DFT results

4H-SrMnO3 (space group P63/mmc) (+1.6% uniaxial strain along [1-100]) was studied in GGA-PBEsol (remark: not the ground state), where its highest spin magnetic moment among all atomic sites equals 2.641 μ_B, its strain energy per atom equals 1.784 meV atom⁻¹ and its uniaxial normal stress (compression negative) equals 3.172 GPa. In experiments on unstrained SrMnO3 (cubic, Pm-3m), the ordered moment is 2.6 μB (for Mn, 77 K).
Within HSE, monoclinic YLuSi$_{2}$O$_{7}$ (space group C2, No. 5) (at 3 GPa) is found to have a theoretical lowest direct band-gap energy E$_{dir}$ of 6.675 eV.